First-principles data

Q: What does HSE06 give for a Hf atom (bonded to 5 O at 1.99 to 2.22 Å; 2.0 Å from the defect's centre; 2.6 Å into the amorphous HfO2 from the interface) at an O vacancy (charge +1; spin moment 1 μB; 0.9 Å into the amorphous HfO2 from the interface) in a stack of HfO2 film on the Si(001) substrate (remark: one small model of the interface)?
A: The IAO atomic charge of hafnium in the electronic ground state is 1.55 e.

Q: What does HSE06 give for a Hf atom (bonded to 7 O at 2.04 to 2.36 Å; 0.7 Å into the amorphous HfO2 from the interface) in a stack of amorphous HfO2 on amorphous In2O3 (remark: one small model of the interface)?
A: The IAO atomic charge of hafnium in the electronic ground state is 1.60 e.

Q: What does HSE06 give for a Hf atom (bonded to 6 O at 2.10 to 2.34 Å and 1 Si at 2.83 Å; 1.9 Å from the defect's centre; 1.3 Å into the orthorhombic Hf0.5Zr0.5O2 from the interface) at an O vacancy (charge -1; spin moment 1 μB; 0.3 Å into the orthorhombic Hf0.5Zr0.5O2 from the interface) in a stack of o-Hf0.5Zr0.5O2(100) on a-SiO2 (remark: one small model of the interface; the alloy is an ordered stand-in)?
A: The IAO atomic charge of hafnium in the electronic ground state is 1.26 e.

Task: estimate the HSE06 result for a Hf atom (bonded to 6 O at 1.92 to 2.39 Å; 0.7 Å into the amorphous HfO2 from the interface) in a stack of a-HfO2/a-SiO2 stack (model 2) (remark: one small model of the interface).
Answer: IAO atomic charge of hafnium in the electronic ground state 1.58 e

Task: estimate the HSE06 result for a Hf atom (bonded to 7 O at 2.06 to 2.27 Å; 5.2 Å into the amorphous HfO2 from the interface) in a stack of HfO2 layer on the (110) surface of GaAs (remark: one small model of the interface).
Answer: IAO atomic charge of hafnium in the electronic ground state 1.54 e

Task: estimate the HSE06 on HSE06+D3(BJ) geometries result for a Hf atom (bonded to 8 O at 1.92 to 2.75 Å; 2.6 Å into the amorphous HfO2 from the interface) in a stack of amorphous HfO2 on monolayer WSe2 (remark: one small model of the interface).
Answer: IAO atomic charge of hafnium in the electronic ground state 1.57 e

Q: What does HSE06 give for a Hf atom (bonded to 5 O at 2.01 to 2.26 Å; 2.0 Å from the defect's centre; 2.1 Å into the amorphous HfO2 from the interface) at an O vacancy (charge +1; spin moment 1 μB; 3.1 Å into the amorphous HfO2 from the interface) in a stack of non-crystalline HfO2 layer over a non-crystalline Al2O3 underlayer (remark: one small model of the interface)?
A: The IAO atomic charge of hafnium in the electronic ground state is 1.38 e.

Task: estimate the HSE06 result for a Hf atom (bonded to 6 O at 2.04 to 2.24 Å and 1 Hf at 3.73 Å; 2.1 Å from the defect's centre; 6.0 Å into the amorphous HfO2 from the interface) at an O vacancy (charge 0; 4.4 Å into the amorphous HfO2 from the interface) in a stack of non-crystalline HfO2 layer over a non-crystalline In3GaZn2O8 underlayer (remark: one small model of the interface).
Answer: IAO atomic charge of hafnium in the electronic ground state 1.26 e